Simulation summary

CuAlI₄ in I222; DFT-HSE06; calculated smallest direct gap: 4.23 eV; calculated band-gap energy (incl. SOC): 3.97 eV; mass density: 3.53 g/cm³; decomposition energy ΔEd (compound minus competing phases): -27 meV per atom
Cu₉Nb₈O₂₄ in C2/m, (110) surface plane; DFT-r2SCAN; IP: 4.23 eV
Ta4Ru5 in I4/mmm; DFT-r2SCAN; ΔHf: -0.33 eV/atom
Nd₃GdAl₄O₁₂ in Pm; DFT-r2SCAN (remark: 4f moments left out; the magnetic order is undecided); largest atomic magnetic moment: 6.88 μ_B; saturation magnetisation μ_0M_s: 0.39 T; energy advantage of parallel spin alignment over the best alternative arrangement: 0.0 meV per magnetic atom